Calculated properties

Crystal & System & Functional & Remark & Result \\
\hline
Ru(0001) surface with a 1/4 ML p(2×2) oxygen adlayer in hcp hollow sites & S atom (bonded to 4 F, and to 2 Ru of the surface) of intact adsorbed SF4, θ = 0.99 nm⁻² & PBEsol ΔSCF on r2SCAN+rVV10 geometries & its lab check passed, but had no case like this; at best metastable, as a reacted form is lower; a bond of the surface opens & S 2p3/2 binding energy (referenced to the Fermi level, calibrated to one measured line) 166.55 eV \\
zinc-blende ZnS(110) at one H2S per top Zn, of which 1/3 have split into SH and H & surface S atom (bonded to Zn, and to Si of the adsorbate; accepting 2 H bonds from S; 0.1 Å below the adsorbate-free surface's top heavy atom) beside the adsorbed product of the step S-H* + SiH3(NiPr2) → S-SiH3* + HNiPr2, θ = 0.82 nm⁻² & HSE06 ΔSCF on r2SCAN+rVV10 geometries & its lab check passed, but had no case like this; the surface is metastable, as it has a lower form; the product may have lower forms & S 2p3/2 core-level binding energy (CLBE, from the surface's pre-adsorption vacuum level, aligned to one measured peak) 166.25 eV; S 2p3/2 BE shift from the substrate signal -0.11 eV \\
bare Si(111), with adatoms and rest atoms (2×2) & S atom (in SH; bonded to H, and to Si of the surface) of reacted H2S (split into SH (on Si) and H (on Si)), coverage 0.65 per nm² & r2SCAN ΔSCF on r2SCAN+rVV10 geometries & its lab check passed, but had no case like this; the real surface's full reconstruction is left out; other products may be lower & S 2p3/2 core-level binding energy (CLBE, from the surface's pre-adsorption vacuum level, aligned to one measured peak) 167.23 eV \\
clean (101)-oriented anatase-type TiO2 surface & S atom (bonded to 2 H, and to Ti of the surface; donating 2 H bonds to O) of intact adsorbed H2S, θ = 0.86 nm⁻² & HSE06 ΔSCF on r2SCAN+rVV10 geometries & its lab check passed, but had no case like this & S 2p3/2 core-level binding energy (CLBE, from the surface's pre-adsorption vacuum level, aligned to one measured peak) 169.37 eV \\
unpassivated germanium (100) in the p(2×2) tilted-dimer structure & S atom (in SH; bonded to H, and to Ge of the surface) of the adsorbed product of the step H2S → SH* + H* (H2S dissociates at a bond to H), θ = 0.78 nm⁻² & PBEsol ΔSCF on r2SCAN+rVV10 geometries & its lab check passed, but had no case like this; the product may have lower forms & S 2p3/2 core-level binding energy (CLBE, from the surface's pre-adsorption vacuum level, aligned to one measured peak) 166.75 eV \\
bare wurtzite ZnO(10-10) & S atom (in C2H5S; bonded to C, and to Zn of the surface; accepting an H bond from O) of reacted EtSH (split into C2H5S (on Zn) and H (on O)), coverage 0.75 per nm² & HSE06 ΔSCF on r2SCAN+rVV10 geometries & its lab check passed, but had no case like this; other products may be lower & S 2p3/2 core-level binding energy (CLBE, from the surface's pre-adsorption vacuum level, aligned to one measured peak) 166.61 eV \\
pristine molybdenum (110) substrate & S atom (bonded to 4 Mo of the surface) of reacted SO2 (split into 2 × O (on Mo) and S (on Mo)), θ = 0.89 nm⁻² & r2SCAN ΔSCF on r2SCAN+rVV10 geometries & other products may be lower & S 2p3/2 binding energy (referenced to the Fermi level, calibrated to one measured line) 161.51 eV \\
(101) surface of α-cristobalite SiO2 bearing 2.4 trimethylsiloxy and 2.4 OH groups per square nanometer & S atom (in Cl2OS; bonded to O and 2 Cl, and to C of the surface) of reacted SOCl2 (turned into CH3Cl2OS (with CH3 from the slab, on Si)), θ = 0.61 nm⁻² & r2SCAN ΔSCF on r2SCAN+rVV10 geometries & its lab check passed, but had no case like this; one of several forms of this termination; other products may be lower; less sure, as electrons probably drifted into a level that the hole pulls down & S 2p3/2 core-level binding energy (CLBE, from the surface's pre-adsorption vacuum level, aligned to one measured peak) 171.70 eV \\
HfO2(-111) (monoclinic, fluorinated, F coverage 18.3 nm⁻²) & S atom (bonded to 2 H, and to Hf of the surface) of intact adsorbed H2S, θ = 0.76 nm⁻² & r2SCAN ΔSCF on r2SCAN+rVV10 geometries & its lab check passed, but had no case like this; the surface is metastable, as it has a lower form; a bond of the surface opens & S 2p3/2 core-level binding energy (CLBE, from the surface's pre-adsorption vacuum level, aligned to one measured peak) 170.50 eV \\
Al0.25Ga0.75N(0001)–Al2O3 interface structure & added S atom (bonded to 3 Al at 2.23 to 2.25 Å; 0.7 Å into the Al0.25Ga0.75N from the interface at the N face (000-1) of Al0.25Ga0.75N) at an N dangling bond (backed by three Al) with S in place of the N (charge 0; 0.7 Å into the Al0.25Ga0.75N from the interface at the N face (000-1) of Al0.25Ga0.75N) in a stack & r2SCAN ΔSCF on HSE06 geometries & atoms' shifts narrowly missed their lab check; one small model of the interface; the glass has partly ordered & sulfur 2p3/2 core-electron binding energy (ref. Al0.25Ga0.75N VBM, single-line experimental calibration) 160.26 eV \\
(111)-oriented TiN with one NH on every N site of the next growth layer & S atom (in CH3O3S, which has no bond to the surface; bonded to 3 O and C) of reacted MeSO3H (split into CH3O3S (with no bond to the surface) and H (on N)), θ = 1.08 nm⁻² & r2SCAN ΔSCF on r2SCAN+rVV10 geometries & its lab check passed, but had no case like this; an idealized termination; other products may be lower; the hole is probably overscreened in this small cell & S 2p3/2 binding energy (referenced to the Fermi level, calibrated to one measured line) 168.00 eV \\